When a Ga atom (bonded to 4 O and 1 H; to 4 O without the defect; 1.97 Å from the defect) at an O vacancy holding one H (charge -1; as H on metal; the missing O was bonded to 3 Ga; nearest metals Ga at 2.0 Å, Ga at 2.0 Å, Ga at 2.6 Å, Ga at 2.7 Å and Ga at 3.0 Å) in amorphous Ga2O3 is calculated with LAK on r2SCAN geometries (remark: such values missed their lab check; a learned potential made the glass; metals trap two of the electrons), the quadrupole coupling C_Q of ⁷¹Ga is 31.3 MHz.
When a Ga atom (bonded to 4 O at 1.82 to 1.88 Å) (the lower in coupling of 2 such) in a-InGaZnO<sub>4</sub> model prepared by cooling at 3 K/ps (quenched structure 6, no defects) is calculated with HSE06 on r2SCAN geometries (remark: such values missed their lab check; a learned potential made the glass; the sign means little, as η is near 1), the quadrupole coupling C_Q of ⁷¹Ga is 11.1 MHz.
When a Ga atom (with a share of the trapped electrons; neighbours O at 1.84, 1.85 and 1.86 Å; nearest metal Ga at 2.43 Å; 1.61 Å from the defect) at an O vacancy (charge 0; the missing O was bonded to 2 Ga and 1 Zn; nearest metals Ga at 1.5 Å, Ga at 1.6 Å, Zn at 2.4 Å, Ga at 3.3 Å and Zn at 3.5 Å) in amorphous InGaZnO_x (In/Ga/Zn molar ratio 1/3/6) is calculated with LAK on r2SCAN geometries (remark: such values missed their lab check; a learned potential made the glass), the quadrupole coupling C_Q of ⁷¹Ga is -16.3 MHz and the field-gradient asymmetry η is 0.36.
When a Ga atom (bonded to 4 O at 1.79 to 1.88 Å) (the higher in coupling of 2 such) in amorphous oxide of Ga and Zn in the atomic ratio 2:1 (quenched structure 4, no defects) is calculated with HSE06 on r2SCAN geometries (remark: such values missed their lab check; a learned potential made the glass), the quadrupole coupling C_Q of ⁷¹Ga is -15.6 MHz.
When a Ga atom (bonded to 4 O at 1.82 to 1.89 Å) in amorphous oxide of Ga and Zn in the atomic ratio 1:2 (quenched structure 3, no defects) is calculated with r2SCAN (remark: such values missed their lab check; a learned potential made the glass), the quadrupole coupling C_Q of ⁷¹Ga is -19.4 MHz and the field-gradient asymmetry η is 0.41.
We ran LAK on r2SCAN geometries on a Ga atom (bonded to 4 O; 2.70 Å from the defect) at interstitial H (charge -1; as a hydroxyl; nearest metals Zn at 2.2 Å, Zn at 2.5 Å, Ga at 2.7 Å, Ga at 2.8 Å and Ga at 3.0 Å) in amorphous oxide of Ga and Zn in the atomic ratio 1:1 (remark: such values missed their lab check; a learned potential made the glass; metals trap two of the electrons; the sign means little, as η is near 1) and found that its quadrupole coupling C_Q of ⁷¹Ga is 11.6 MHz.
We ran r2SCAN on a Ga atom (bonded to 5 O at 1.90 to 1.98 Å) in amorphous oxide of In and Ga in the atomic ratio 1:5 (quenched structure 7, no defects) (remark: such values missed their lab check; a learned potential made the glass) and found that its quadrupole coupling C_Q of ⁷¹Ga is 13.8 MHz and its field-gradient asymmetry η is 0.28.
When a Ga atom (bonded to 4 O; 3.37 Å from the defect) at interstitial H (charge -1; as H on metal; nearest metals Ga at 1.6 Å, Zn at 2.2 Å, Zn at 2.8 Å, Ga at 2.9 Å and Ga at 3.0 Å) in amorphous oxide of Ga and Zn in the atomic ratio 5:1 is calculated with HSE06 on r2SCAN geometries (remark: such values missed their lab check; a learned potential made the glass; usually not the lowest form at this charge; the sign means little, as η is near 1), the quadrupole coupling C_Q of ⁷¹Ga is 11.2 MHz.
We ran HSE06 on r2SCAN geometries on a Ga atom (bonded to 4 O at 1.81 to 1.92 Å) in amorphous oxide of In and Ga in the atomic ratio 2:1 (quenched structure 3, no defects) (remark: such values missed their lab check; a learned potential made the glass) and found that its quadrupole coupling C_Q of ⁷¹Ga is 19.2 MHz.
We ran HSE06 on r2SCAN geometries on a Ga atom (bonded to 5 O; 2.51 Å from the defect) at interstitial H (charge +1; as a hydroxyl; nearest metals Ga at 2.5 Å, Ga at 2.7 Å, Ga at 2.7 Å, In at 2.7 Å and Ga at 3.3 Å) in amorphous In-Ga oxide (In:Ga = 1:2) (remark: such values missed their lab check; a learned potential made the glass) and found that its quadrupole coupling C_Q of ⁷¹Ga is -12.0 MHz.
We ran r2SCAN on a Ga atom (bonded to 5 O at 1.90 to 2.06 Å) in amorphous InGaZnO_x (In/Ga/Zn molar ratio 2/3/1) (quenched structure 6, no defects) (remark: such values missed their lab check; a learned potential made the glass) and found that its quadrupole coupling C_Q of ⁷¹Ga is 12.6 MHz and its field-gradient asymmetry η is 0.45.
When a Ga atom (bonded to 4 O; 3.63 Å from the defect) at an O vacancy holding one H (charge +1; as H on metal; the missing O was bonded to 1 In, 1 Ga and 2 Zn; nearest metals Zn at 1.9 Å, Zn at 1.9 Å, In at 2.2 Å, Ga at 2.5 Å and Ga at 3.6 Å) in amorphous InGaZnO_x (In/Ga/Zn molar ratio 1/4/1) is calculated with HSE06 on r2SCAN geometries (remark: such values missed their lab check; a learned potential made the glass), the quadrupole coupling C_Q of ⁷¹Ga is 29.7 MHz.
We ran HSE06 on r2SCAN geometries on a Ga atom (bonded to 5 O; to 6 O without the defect; 2.36 Å from the defect) at an O vacancy holding two H (charge +2; as one H on metal and a hydroxyl; the missing O was bonded to 2 Ga and 1 Zn; nearest metals Ga at 1.7 Å, Zn at 2.1 Å, Ga at 2.9 Å, Ga at 3.1 Å and Zn at 3.3 Å) in amorphous In-Ga-Zn oxide (In:Ga:Zn = 1:2:1) (remark: such values missed their lab check; a learned potential made the glass; includes a lasting rearrangement of the glass) and found that its quadrupole coupling C_Q of ⁷¹Ga is 8.6 MHz.
When a Ga atom (bonded to 5 O at 1.84 to 2.19 Å) in amorphous In-Ga-Zn oxide (In:Ga:Zn = 3:2:1) (defect-free, quenched sample 7) is calculated with HSE06 on r2SCAN geometries (remark: such values missed their lab check; a learned potential made the glass; the sign means little, as η is near 1), the quadrupole coupling C_Q of ⁷¹Ga is -18.1 MHz.
We ran HSE06 on r2SCAN geometries on a Ga atom (bonded to 4 O; to 5 O without the defect; 3.35 Å from the defect) at interstitial H (charge -1; as H on metal; nearest metals In at 1.8 Å, In at 2.1 Å, In at 3.1 Å, Ga at 3.3 Å and Ga at 3.3 Å) in amorphous In-Ga oxide (In:Ga = 1:1) (remark: such values missed their lab check; a learned potential made the glass; usually not the lowest form at this charge; includes a lasting rearrangement of the glass) and found that its quadrupole coupling C_Q of ⁷¹Ga is -15.7 MHz.